Simulation summary

r2SCAN+rVV10 predicts that La2PSe (space group R-3m) has a hyperbolic bandwidth of 0.00 eV and an average interband dielectric loss factor ε″ over the 800–2500 nm band of 3.1.

r2SCAN gives NiRuIr₆ intermetallic (space group P4/mmm) a logarithmic volume derivative of the magnetic moment of 5.55 and a B of 343 GPa.

HSE06 gives Fe8RhS8 (space group Fmmm) a calculated Eg (direct) of 0.66 eV.

r2SCAN predicts that Ca₄YbO(BO₃)₃ (space group Cm) has a rate of change of the band gap with pressure of 5.3 meV/GPa, a calculated band-gap deformation potential dE_g/d ln V of -0.59 eV, a calculated logarithmic volume derivative of the minimum direct bandgap of -1.00 eV, a logarithmic volume derivative of the magnetic moment of 0.01 and a B of 111 GPa.

r2SCAN predicts that MgCu₃ intermetallic (space group P6₃/mmc) has an interband contribution to ε2 at 3 eV of 6.1 and an interband contribution to ε2 at 5 eV of 4.9.

r2SCAN gives ordered Na₀.₂₅Li₀.₇₅VO₃ (space group C2) an E_f of -2.52 eV/atom.

r2SCAN+rVV10 gives Ba6SbSe2I3 (space group C2/m) an electronic density of states at the Fermi level N(EF) of 0.37 per eV per atom.

r2SCAN predicts that AgZnAl₂ intermetallic (space group P2/m) has an average net Bader charge per Ag atom of -0.99 e, an average net Bader charge per Zn atom of -0.46 e and an average net Bader charge per Al atom of 0.73 e.

r2SCAN+U gives the barium yttrium vanadium oxide BaYVO₄ (space group Pnma) an average Bader volume per Ba atom of 22.3 Å^3, an average Bader volume per Y atom of 12.1 Å^3, an average Bader volume per V atom of 8.2 Å^3 and an average Bader volume per O atom of 13.4 Å^3.

r2SCAN gives NaMn(SeO4)2 (space group C2/m) an average Bader volume per Na atom of 8.9 Å^3, an average Bader volume per Mn atom of 7.8 Å^3, an average Bader volume per Se atom of 8.3 Å^3 and an average Bader volume per O atom of 15.4 Å^3.

r2SCAN+rVV10 gives Tl2SrCuCl5 (space group Cmc21) a 6s-projected electron count per Tl site in the occupied bands of 1.9, a band center ε_6s − E_VBM of occupied Tl states of -4.38 eV, a 6p-projected electron count per Tl site in the occupied bands of 0.8, a 3d-projected electron count per Cu site in the occupied bands of 9.9, a band center ε_3d − E_VBM of occupied Cu states of -0.62 eV and a 3p-projected electron count per Cl site in the occupied bands of 5.6.

r2SCAN predicts that the lanthanum rhodium oxide La₆Rh₂O (space group P2₁/c) has a volume magnetization μ0M of 0.069 T and a spin polarization P at the Fermi energy of -5 %.